* Li₂CuSbS₄ (space group Pc, monoclinic), +1% biaxial strain in the (001) plane: Hartree-Fock strong-absorption edge at α = 10 × 10⁴ cm⁻¹ 9.118 eV, reflectivity at 589 nm 8.482 %, real refractive index (589 nm) 1.822, imaginary refractive index (589 nm) 0.000, real refractive index (193 nm) 1.997, imaginary refractive index (193 nm) 0.000
* NbSe₂ (space group Pa3̄, cubic): LAK (remark: doubtful: it includes the strain energy of another functional's geometry) energy difference ΔE with respect to the trigonal prismatic 2H phase 465.2 meV/atom
* Li8Pb (space group I4/mmm), on the lattice of Li8Ge: DFT (LDA) D(E) averaged from about 0.2 eV below to about 0.2 eV above EF 0.373 states/eV per atom
* RhSeSO8 (space group Cm), at 2 GPa: rev-vdW-DF2 longest O bond length in the first coordination shell 1.985 Å, relative change in volume ΔV/V0 -8.477 %